Calculated properties

La2Y2Si3 in P-6m2 (at 3 GPa) was studied in DFT-PBE, where its electronic DOS in a window of about ±0.2 eV centered on the Fermi energy equals 0.980 states/eV per atom.
Within DFT-r2SCAN, KLaHfRuO6 in F-43m is found to have an electronic DOS in a window of about ±0.2 eV centered on the Fermi energy of 0.237 states/eV per atom, a spin polarisation of the electronic states near the Fermi level of -100 % and a largest on-site spin moment of 1.439 μ_B.
δ-WN in P-6m2 (-1.6% biaxial strain in the (0001) plane) was studied in PBE+SOC, where its electronic DOS in a window of about ±0.2 eV centered on the Fermi energy equals 0.509 states/eV per atom and its avg. Fermi velocity vF equals 6.869 10⁵ m/s.
MoTaSi2 in R-3m was studied in DFT-r2SCAN, where its electronic DOS in a window of about ±0.2 eV centered on the Fermi energy equals 0.816 states/eV per atom and its avg. Fermi velocity vF equals 3.982 10⁵ m/s.
TiO in P-62m was studied in GFN1-xTB (tight binding), where its electronic DOS in a window of about ±0.2 eV centered on the Fermi energy equals 0.560 states/eV per atom and its energy relative to the C2/m phase equals 65.27 meV per atom.
Hf3AuZn2 in P-3m1 was studied in LAK, where its electronic DOS in a window of about ±0.2 eV centered on the Fermi energy equals 0.856 states/eV per atom.
Si5C3Ge2 in R3m was studied in GFN1-xTB (tight binding), where its electronic DOS in a window of about ±0.2 eV centered on the Fermi energy equals 0.188 states/eV per atom.
HfZr2CN2 in I4mm (+2.4% biaxial strain in the (001) plane) was studied in LDA (VWN), where its electronic DOS in a window of about ±0.2 eV centered on the Fermi energy equals 0.289 states/eV per atom.
Within PW91, Co2NiIn in I4/mmm is found to have an electronic DOS in a window of about ±0.2 eV centered on the Fermi energy of 1.276 states/eV per atom, an avg. Fermi velocity vF of 2.259 10⁵ m/s, a spin polarisation of the electronic states near the Fermi level of -72.60 % and a largest on-site spin moment of 1.361 μ_B.
Within DFT-PBEsol, CaIn2 in P6_3/mmc (+1.5% (10-10) biaxial strain, out-of-plane dimension fixed) is found to have an electronic DOS in a window of about ±0.2 eV centered on the Fermi energy of 0.176 states/eV per atom, an elastic strain energy of 3.513 meV per atom and an average of the two in-plane principal stresses (tension taken as positive) of 1.416 GPa.
B2 TaRu in Pm-3m was studied in DFT (LDA), where its electronic DOS in a window of about ±0.2 eV centered on the Fermi energy equals 1.500 states/eV per atom and its avg. Fermi velocity vF equals 3.585 10⁵ m/s.
WAl in Cmme was studied in DFT-PBEsol, where its electronic DOS in a window of about ±0.2 eV centered on the Fermi energy equals 0.587 states/eV per atom and its avg. Fermi velocity vF equals 4.801 10⁵ m/s.
SnPbGe2 in P-4m2 was studied in DFT-PBEsol (remark: doubtful), where its electronic DOS in a window of about ±0.2 eV centered on the Fermi energy equals 0.106 states/eV per atom.
TiZr2N3 in P-3m1 was studied in DFT-PBEsol, where its electronic DOS in a window of about ±0.2 eV centered on the Fermi energy equals 0.354 states/eV per atom.
Within DFT-r2SCAN, Au3Sn in Fm-3m is found to have an electronic DOS in a window of about ±0.2 eV centered on the Fermi energy of 0.199 states/eV per atom.
Within DFT-PBEsol, NbTaS4 in P2/m (at 1 GPa) is found to have an electronic DOS in a window of about ±0.2 eV centered on the Fermi energy of 0.493 states/eV per atom.